compound & symmetry & system & functional & result \\
\hline
NbTaZnO6 & P4_2nm, no. 102 & - & HSE06, of the electrons alone, at long wavelengths & n_max − n_min 0.078; n 2.225 \\
SiP4Se2 & P-1 & - & an independent-particle absorption spectrum (r2SCAN, shifted to HSE06's gap) & calculated blueshift of the optical absorption onset from the electronic band gap 0.01 eV; birefringence at a wavelength of 589 nm 0.462; real part of the complex refractive index at 589 nm 2.79 \\
Li3O4 & P-6m2, no. 187 & - & r2SCAN & cell volume per atom 9 Å³ per atom \\
SnZn2GeN4 & Pc, no. 7 & - & r2SCANh & total (electronic + ionic) dielectric constant 10 \\
Mg3ZnSb4 & P21 & - & HSE06 & calculated electronic band gap 1.0 eV \\
ScCdTe & P4/nmm, no. 129 & - & r2SCAN+rVV10 & calculated electronic band gap 0.0 eV \\
AlFeO3 & R3c, no. 161 & temperature: 300 & HSE06 & proportion of heat-carrying phonon scattering due to 4-phonon interactions at 300 K (Peierls-Boltzmann equation, HSE06 hybrid functional) 2.8 %; thermal-conductivity-weighted median phonon mean free path at 300 K from HSE06 BTE calculations 73.5 nm \\
Bi7Ba3K4O21 & P4/mmm, no. 123 & - & r2SCAN+rVV10 & total magnetic moment per atom 0.0 μ_B/atom \\
Ir2As (100) surface & Fm-3m, no. 225 & - & r2SCAN & surface energy 1.4 J/m2 \\
PbNb6TaZr2 & P4/nmm, no. 129 & - & r2SCAN & total magnetic moment per atom 0.0 μ_B/atom \\
Al2Mg2B6O & R-3m, no. 166 & spin-orbit: if heavy & r2SCAN & r2SCAN square-wire resistivity ρ (w = 8 nm, T = 300 K, any SOC correction included) 8.2 micro-ohm cm \\
In2SrO4 & Cmcm, no. 63 & - & r2SCAN & ρ_calc 6.74 g cm⁻³; E_hull (compound itself excluded from the hull) 39 meV per atom; cohesion energy 4.77 eV atom⁻¹ \\
BeSiP2 & C222 & (101) surface & r2SCAN & ionization energy 5.8 eV \\
VAgTeO6 & Cc, no. 9 & - & r2SCAN+U & cell volume per atom 14 Å³ per atom \\
Hf2ON2 & P-3c1, no. 165 & - & r2SCAN & G 104 GPa; tensile modulus 269 GPa \\
HfGeS3 & R3c & (11-20) surface & r2SCAN+rVV10 & surface energy 0.6 J/m2 \\